Simulation summary

rev-vdW-DF2 predicts that the band of the C-H stretch of CH2 bonded to C and N (the lower in wavenumber of 2 such; one mode per cell) at the reacting site after the step O-H* + Hf(NEtMe)4 → O-Hf(NEtMe)3* + HNEtMe on OH/H-terminated Si(100)-(2×1) (one of each per dimer, all OH on the same side of the dimer row) (1.2 nm² cell) (remark: not checked against measurements; the product may have lower forms) has a surface-normal component of the infrared intensity per cell of 8.0 km/mol. r²SCAN+rVV10 gives the band of the O-H stretch of weakly hydrogen-bonded OH bonded to Si (one mode per cell) at the reacting site before the step O-HfCl3* + H2S → O-HfCl2(SH)* + HCl (earlier: HfCl4 binds at O-H and loses Cl as HCl) on α-cristobalite SiO2(101) surface with 4.9 single silanol groups per nm² (1.6 nm² cell) (remark: not checked against measurements) a surface-normal component of the infrared intensity per cell of 110 km/mol.